DFT results

Formula, Symmetry, Method, Specific surface energy [J/m^2]
Co4Ge(01-15) slab, R-3m, r2SCAN meta-GGA, 1.8
BaSiSe3(0 1 1) slab, Pnma, r2SCAN meta-GGA, 0.3